Computed values

formula	symmetry	system	functional	formation energy before relaxation [eV]	change in total magnetic moment [μ_B]
RhSbS	P213	neutral missing rhodium atom, rhodium chemical potential at its upper limit	r²SCAN	3.88	1
rhombohedral barium titanate	R3m	neutral missing titanium atom, titanium chemical potential at its upper limit	r²SCAN	17.12	2